Computed values

When Hg incorporated on the Ga sublattice (Hg_Ga) in beta-Ga₂O₃ (charge +1, spin 1, on the Ga site with 6 O at a mean 2.00 Å, about Cs symmetry, nucleus: O with 2 Ga at 1.86 to 1.97 Å and 1 Hg at 2.15 Å, 2.15 Å from the atom with the most spin, mean of 2 alike) is calculated with HSE06, the atomic p spin population ρ_p (PAW sphere) is 0.288 electrons.
When Tc incorporated on the Ga sublattice in InGaZnO$_{4}$ (IGZO) (P2/m) (Ga and Zn ordered in rows, charge 0, spin 2, about Cs symmetry, nucleus: O with 1 Ga at 1.84 Å, 1 Zn at 1.99 Å and 1 Tc at 2.03 Å, 2.03 Å from the atom with the most spin, mean of 2 alike) is calculated with HSE06, the atomic p spin population ρ_p (PAW sphere) is 0.071 electrons.
We ran HSE06 on Pt incorporated on the Ti sublattice (Pt_Ti) in rutile TiO₂ (P4₂/mnm) (charge +2, spin 1, about C1 symmetry, nucleus: O with 1 Pt at 1.91 Å and 2 Ti at 2.14 to 2.16 Å, with the most spin, mean of 2 alike) and found that its atomic p spin population ρ_p (PAW sphere) is 0.513 electrons.
We ran HSE06 on La incorporated on the Hf sublattice complexed with Ta incorporated on the Hf sublattice (La_Hf–Ta_Hf) in polar orthorhombic HfO₂ (Pca2₁) (charge -3, spin 1/2, about C1 symmetry, nucleus: O with 4 Hf at 2.13 to 2.26 Å, 3.67 Å from the atom with the most spin) (remark: the electron may be partly the host's own) and found that its atomic p spin population ρ_p (PAW sphere) is 0.004 electrons.
We ran HSE06 on Ge incorporated on the Ga sublattice complexed with a native N interstitial (Ge_Ga–Nᵢ) in wurtzite GaN (charge +1, spin 1/2, about C1 symmetry, nucleus: N with 1 N at 1.33 Å and 2 Ga at 1.89 to 1.90 Å, part of the defect and with the most spin) and found that its atomic p spin population ρ_p (PAW sphere) is 0.359 electrons.
When Ga on Al's site next to Li on Al's site in wurtzite AlN (P63mc) (charge 0, spin 1, about Cs symmetry, nucleus: N with 3 Al at 1.89 to 1.92 Å and 1 Li at 2.21 Å, with the most spin) is calculated with HSE06, the atomic p spin population ρ_p (PAW sphere) is 0.492 electrons.
We ran HSE06 on P incorporated on the Si sublattice complexed with Ti incorporated on the Hf sublattice (P_Si–Ti_Hf) in HfSiO₄ (I4₁/amd) (charge -2, spin 1/2, about C1 symmetry, nucleus: O with 1 P at 1.56 Å and 1 Hf at 2.07 Å, 2.75 Å from the atom with the most spin) and found that its atomic p spin population ρ_p (PAW sphere) is 0.008 electrons.
When Pt incorporated on the Al sublattice (Pt_Al) in alpha-Al₂O₃ (R3̄c) (charge +2, spin 1/2, about C1 symmetry, nucleus: O with 4 Al at 1.84 to 2.05 Å, 3.46 Å from the atom with the most spin) is calculated with HSE06, the atomic p spin population ρ_p (PAW sphere) is 0.028 electrons.